Computed values

## Li2 O3 Po1 in C2/c, no. 15
DFT-r2SCAN results
remark: without LO-TO splitting
highest-frequency Γ mode without LO–TO splitting: 592 cm⁻¹

## vacancy-ordered double perovskite K2TiCl6 in Fm-3m
r2SCAN+rVV10 results
ρ: 2.48 g/cc
ΔE vs. competing phases: -80 meV per atom
E$_{coh}$ per atom: 3.78 eV per atom
measured: density 2.4 g/cm³ (298 K)

## Hg5As2I4 in Cc
r2SCAN+rVV10 results
net magnetization: 0.0 μB/atom

## La1 Nb1 O6 Sr2 in R3, no. 146
DFT-r2SCAN results
heat of formation: -3.3 eV per atom

## KNaSe3 in Cmc21
r2SCAN+rVV10 results
net magnetization: 0.0 μB/atom

## K1 S6 Ta3 in P$\bar{6}$2m, no. 189
DFT-r2SCAN results
spectral width of the transparent region above the lowest plasmon frequency: 1.34 eV
spectral bandwidth of optical hyperbolicity: 0.75 eV
chroma: 8
L*: 54
colour coordinate a*: 2
color coordinate b*: -8

## O8 S3 in Cm, no. 8
an optimally tuned hybrid (PBE-based) results
computed smallest vertical gap minus fundamental gap at the optimally tuned hybrid level: 0.03 eV
optimally tuned short-range exact-exchange fraction: 37.1 %
second central moment of the Wannier function used in the tuning procedure: 0.99 Å²

## Sr2AlNbO6 in Fm-3m, temperature: 600, bands: hse06, doping: 21
Boltzmann transport with scattering in proportion to the density of states (r2SCAN's bands fitted to HSE06's, with spin-orbit coupling) results
thermoelectric power for 10²¹ electrons/cm³ at 600 K assuming a relaxation time inversely proportional to the density of states: -98 uV/K
thermopower at 600 K for hole doping of 10²¹ cm⁻³ in the DOS scattering model: 181 uV/K

## O4 Rb3 Ta1 in Pnma, no. 62
r2SCAN, of the electrons alone, at long wavelengths results
refractive index anisotropy (Δn): 0.002
n: 1.615

## Cl5 In2 N1 O2 in P1, no. 1
DFT-HSE06 results
computed direct gap E$_g$^dir: 4.52 eV

## As1 Ge1 Hf1 in P4/nmm, no. 129
DFT-r2SCAN results
mean atomic volume: 18 Å3/atom

## Cu1 O2 Rh1 in P6$_3$/mmc, no. 194
DD-r2SCANH with spin-orbit coupling results
bandgap difference (lowest direct − fundamental, DD-r2SCANH): 0.65 eV